DFT results

Compound, Symmetry, System, Theory, Remark, Result
Al3PBiSb, "P3m1, #156", -, PBEsol, -, formation energy -0.11 eV per atom
MnPt2Ga, "Fm-3m, #225", -, HSEsol, -, calculated band gap 0.00 eV
ScIn2N3, "P3m1, #156", (0001) plane strained biaxially by +2%, MGGAC, -, calculated smallest direct gap 1.125 eV
FeAuF6, "R-3, #148", -, r2SCAN, doubtful, hole mass (harmonic mean over directions) 1.354 m_e
ruthenium monoaluminide, "P2_13, #198", -, PBEsol+DMFT, -, largest lasting moment of a d shell in the paramagnet 0.166 μB; largest instantaneous moment of a d shell 1.450 μB; mass enhancement of the quasiparticles 1.238
ZnHfO3, "R3c, #161", -, HSE06, -, volume 11.6 Å³ per atom
arsenopyrite-type iridium dinitride, -, [010] axis strained uniaxially by -2.4%, HSE06, -, calculated band gap 1.10 eV
Ca4YScTe6, "C2/m, #12", -, WC, -, calculated band gap 0.00 eV
A15 trivanadium silicide, "Pm-3n, #223", [110] axis strained uniaxially by -2%, PET-MAD-S 1.6 (machine-learned potential), without LO-TO splitting, highest zone-center phonon 375 cm⁻¹
CdZnSc4O8, F-43m, -, r2SCAN, without LO-TO splitting, highest zone-center phonon 660 cm⁻¹
WCo2Ni, "I4/mmm, #139", -, RPA@r2SCAN, -, formation energy 0.06 eV per atom
Mg4CuZn, "I422, #97", -, N12, -, volume 18.3 Å³ per atom
AlGeO3, "P-31m, #162", -, r2SCAN, -, volume 11.6 Å³ per atom
NaIn2SbTe2, "I-4m2, #119", -, r2SCAN, -, electron effective mass 0.10 electron masses
SrMg5N2Sb2, "I4/mmm, #139", -, HSE06, -, calculated band gap 0.78 eV
AgIr2CuAl4, "P4mm, #99", -, r2SCAN, -, formation energy -0.56 eV per atom